{"compound": "monoclinic HfO2", "space_group": "P21/c", "system": "Nb on Hf's site next to a vacancy of O, charge -2, spin 1/2, on the O site with 4 Hf at a mean 2.20 Å, about C1 symmetry, nucleus: O with 3 Hf at 2.12 to 2.15 Å and 1 Nb at 2.26 Å, 2.26 Å from the atom with the most spin", "method": "DFT-HSE06", "¹⁷O isotropic hyperfine coupling constant [MHz]": -1.88, "anisotropic ¹⁷O hyperfine coupling constant b (A∥ = a + 2b) [MHz]": -3.82, "¹⁷O quadrupolar coupling constant CQ [MHz]": -0.76, "asymmetry parameter η": 0.59, "spin density integrated over the atom's Voronoi cell [electrons]": 0.044, "integrated p spin density inside the atomic PAW sphere [electrons]": 0.009}
{"compound": "monoclinic zirconium dioxide", "space_group": "P2_1/c", "system": "titanium–hafnium defect pair (Ti_Zr–Hf_Zr), charge -1, spin 1/2, about C1 symmetry, nucleus: O with 3 Zr at 2.14 to 2.25 Å and 1 Ti at 2.20 Å, 2.2 Å from the atom with the most spin", "method": "r²SCAN on HSE06 geometries", "remark": "in a test radical the isotropic part was over 25% off the all-electron value", "¹⁷O isotropic hyperfine coupling constant [MHz]": 1.07, "anisotropic ¹⁷O hyperfine coupling constant b (A∥ = a + 2b) [MHz]": -1.49}
{"compound": "α-aluminum oxide", "system": "fluorine–carbon defect pair (F_O–C_O), charge 0, spin 1/2, about C1 symmetry, nucleus: O with 4 Al at 1.88 to 1.98 Å, 2.66 Å from the atom with the most spin", "method": "DD-PBE0 on HSE06 geometries", "¹⁷O isotropic hyperfine coupling constant [MHz]": -35.5, "anisotropic ¹⁷O hyperfine coupling constant b (A∥ = a + 2b) [MHz]": -6.32, "¹⁷O quadrupolar coupling constant CQ [MHz]": 2.55, "spin density integrated over the atom's Voronoi cell [electrons]": 0.043}
{"compound": "HfZrO4", "space_group": "Pc", "system": "Mg on Hf's site next to Ta on Hf's site, polar orthorhombic phase, Hf and Zr in alternate (001) planes, charge 0, spin 1/2, about C1 symmetry, nucleus: O with 2 Zr at 2.05 to 2.13 Å and 1 Hf at 2.15 Å, 2.8 Å from the atom with the most spin", "method": "PBEsol on HSE06 geometries", "¹⁷O isotropic hyperfine coupling constant [MHz]": -3.81, "anisotropic ¹⁷O hyperfine coupling constant b (A∥ = a + 2b) [MHz]": -4.93, "¹⁷O quadrupolar coupling constant CQ [MHz]": 1.89, "spin density integrated over the atom's Voronoi cell [electrons]": 0.029}